Simulation summary

PBEsol (partly with r2SCAN force constants) + T-matrix gives interstitial F in diamond (carbon) (q = -1) (remark: not checked against measurements; from a small supercell, whose images affect the defect strongly; rough, as an atom is too loosely held to be harmonic) a ν_res, lowest resonant scattering frequency of phonons, sharp or broad, from phase shifts of 3.3 THz.
LDA predicts that polar orthorhombic (Pca21) HfO2 with Ba on 6.25% of the cation sites and Ta on 12.5% of the cation sites (zero pressure, single Hf26Ta4Ba2O64 SQS realization, lowest switching path found with all atoms free to move independently, 32 f.u.) (remark: not checked against measurements) has a transition-state energy for polarization switching, relative to the initial polar state of 24.0 meV per formula unit.
r2SCAN ΔSCF on r2SCAN+rVV10 geometries gives a surface Al atom (bonded to F and 3 N; 1.7 Å below the adsorbate-free surface's top heavy atom; one of 3 alike) beside intact adsorbed SiMe3(NMe2) on AlN(0001) with 0.75 F per top-layer Al atom (coverage = 1.00/nm2) (remark: its lab check passed, but had no case like this; the slab has an unscreened polarization field; the slab's own field lowers the top's lines by roughly 0.55 eV against the substrate's; a bond of the surface opens) an aluminum 2p3/2 core-electron binding energy shift (ΔCEBE) from the same level in the substrate of -0.45 eV and an Al 2p3/2 initial-state shift vs. the substrate line of -0.83 eV.
optB86b-vdW on r2SCAN geometries gives interstitial Sb in IrO2 (iridium(IV) oxide) [P42/mnm, No. 136] (remark: not checked against measurements; it pushes an atom of Ir off its site) a solution energy of Sb relative to bulk Sb of 5.14 eV.
HSE06 gives substitutional carbon (C_O) with additional hydrogen near the a-Al2O3/a-InGa3Zn2O8 heterointerface (1.8 Å deep in a-InGa3Zn2O8, measured from interface 1) (remark: one site in one model; this method missed its lab check) an isotropic hyperfine constant a_iso for C-13 on the atom carrying the most spin, charge state +2 of 60.5 MHz.
LAK with a full core hole on r2SCAN geometries gives an O atom (of a hydroxyl; neighbours Zn at 2.04 Å (which has 5 O), In at 2.23 Å (5 O), In at 2.36 Å (6 O); H at 0.992 Å; 0.99 Å from the defect) at interstitial H (charge +1; as a hydroxyl; nearest metals Zn at 2.4 Å, In at 2.6 Å, Zn at 2.7 Å, In at 2.7 Å and In at 2.8 Å) in a-InZnO (In:Zn = 5:1) (spectrum broadened by 1 eV, photon energies calibrated using the experimental ZnO peak) (remark: not checked against measurements; a learned potential made the glass) a σ_abs at the only O K-edge peak of 1.36 Mb.
PBEsol ΔSCF on HSE06 geometries predicts that a Ga atom (bonded to 3 N at 1.87 to 1.89 Å; 3.1 Å from the defect's centre; 1.1 Å into the GaN from the interface at the Ga face (0001) of GaN) at an O vacancy with added F (charge +1; 1.0 Å into the amorphous SiO2 from the interface at the Ga face (0001) of GaN) in a stack of SiO2/GaN (polar faces) (remark: atoms' shifts narrowly missed their lab check; one small model of the interface) has a ΔE_B(Ga 2p) with respect to the mean E_B inside the GaN without the defect of 1.34 eV, an initial-state component of the Ga 2p binding-energy shift, referenced to the average peak position inside the pristine GaN of 1.31 eV and a screening contribution to the Ga 2p core-level shift, referenced to the average inside the GaN without the defect of 0.03 eV.
HSE06 ΔSCF on r2SCAN+rVV10 geometries predicts that an F atom (bonded to Ta; accepting an H bond from O; one of 5 alike) of intact adsorbed TaF5 on hydroxylated α-Al2O3(0001) surface with 15.3 bridging OH groups per nm² (coverage = 0.73/nm2) (remark: not checked against measurements; a bond of the surface opens) has a ΔBE F 1s vs. gaseous TaF5 reference averaged over 5 F atoms bonded to Ta of -2.93 eV.
rev-vdW-DF2 predicts that the band of the antisymmetric Si-C stretch of CH3 bonded to Si (mixed with the rock of CH3 bonded to Si; 2 modes per cell) at the reacting site before the step O-SiMe3* + AlCl3 → O-AlCl2* + SiMe3Cl (earlier: SiMe3(NMe2) binds at O-H and loses NMe2 as HNMe2) on α-cristobalite SiO2(101) surface with 4.9 single silanol groups per nm² (1.6 nm² supercell) (remark: not checked against measurements; less sure, as it couples to atoms that were held) has an IR intensity per cell with the field normal to the surface of 1.3 km/mol.
r2SCAN ΔSCF predicts that a vacancy of P next to interstitial H in zinc-blende GaP [F-43m] (charge +2, atom: Ga with 1 H at 1.63 Å and 3 P at 2.36 Å, 1.6 Å from the defect) (remark: such values missed their lab check, which had only other elements; one k-point can split like atoms by about 0.3 eV) has a ΔE_B(Ga 2p) relative to the perfect crystal of 0.48 eV, an initial-state contribution to the Ga 2p core-level shift relative to the perfect crystal of 0.43 eV and a screening contribution to the Ga 2p binding-energy shift with respect to the pristine crystal of 0.05 eV.
PBEsol gives the Si adatom on the Si termination of C49-TiSi2(110) (top atoms rearranged into the most stable geometry found in the bulk-terminated surface cell) (remark: the same calculation in r2SCAN missed its lab check on pure metals' adatoms; its lowest form is Si vacancy plus 2 × Si adatom; a lower path may exist; may depend on the cell's size; may include the magnetism of the slab's underside; this form of the face wouldn't be stable in equilibrium) a migration barrier along [001] of 0.97 eV, a ΔE_mig (∥ [001], relative to lowest metastable state on path) of 0.12 eV, an energy difference ΔE (saddle point minus unreconstructed defect) for the [001] migration path of 0.83 eV, a migration energy perpendicular to [001] of 1.27 eV, an E_m across [001] (from the lowest metastable state on the path) of 1.23 eV and an E‡ for migration at right angles to [001], relative to the unreconstructed defect configuration of 1.13 eV.
r2SCAN on r2SCAN+rVV10 geometries gives the reaction P=O + H2 → P(H)-OH of one molecule with one P=O bond in amorphous phosphosilicate with a 1:8 phosphorus-to-silicon atom ratio (represented by Si32P4O74) (minimum over the sampled bonds of this type) (remark: barely checked against measurements; the glass is a bond-switching model; probably about 0.2 eV too low, to judge by coupled cluster on molecules) a reaction barrier measured from the free molecule and the empty glass of 1.72 eV.
PBEsol ΔSCF on r2SCAN+rVV10 geometries predicts that an O atom (in CH4InO; bonded to H and In; accepting an H bond from O) of the adsorbed product of the step O-InMe2* + H2O → O-InMe(OH)* + CH4 (earlier: InMe3 binds at O-H and loses Me as CH4) on hydroxylated cubic bixbyite In2O3(111) (3.4 bridging OH/nm²) (coverage = 0.56/nm2) (remark: its lab check passed, but had no case like this; the product may have lower forms) has an E_B(O 1s) (adsorbate-free surface E_vac = 0, calibrated to one experimental line) of 535.90 eV and an oxygen 1s core-electron binding energy shift (ΔCEBE) from the same level in the substrate of 1.84 eV.
PBEsol on HSE06 geometries predicts that the H-Ga pair (H_i–Ga_As) in GaAs (gallium monoarsenide) (charge 0, spin 1/2, about Cs symmetry, nucleus: As with 4 Ga at 2.44 to 2.47 Å, 3.95 Å from the atom with the most spin, mean of 2 alike) (remark: rough, as it's sensitive to the k-mesh) has an arsenic-75 quadrupolar coupling constant C_Q of -7.03 MHz.
HSE06 predicts that an O vacancy near the interface of amorphous SiO2 on β-Ga2O3(-201) (3.0 Å into the β-Ga2O3 from interface 2, at a site bonded to 4 Ga) (remark: one site in one model; a metastable level; this method missed its lab check; includes rebonding) has a vertical level above valence band of β-Ga2O3 (charge +1 to 0) of 4.45 eV, a Franck-Condon shift in the final state of the +1 → 0 charge transition of 1.77 eV, a vertical level above valence band of β-Ga2O3 (charge 0 to +1) of 1.22 eV, a Franck-Condon shift in the final state of the 0 → +1 charge transition of 1.45 eV and a 1D configuration coordinate offset ΔQ, charge states +1/0 of 12.3 amu^½ Å.
r2SCAN+rVV10 gives the band of the bend of IrH bonded to 9 Ir and Si (the lower in wavenumber of 2 such; one mode per cell) at the reacting site after the step SiH3* → SiH2* + H* (earlier: SiH4 dissociates at its bond to H) on Ir(111) (clean) (1.0 nm² supercell) (remark: such values missed their lab check in r2SCAN+rVV10; one H had left the Si atom beforehand, which the equation doesn't show; the product may have lower forms) a harmonic frequency ω of 356 cm^-1 and a harmonic frequency with H replaced by D of 247 cm^-1.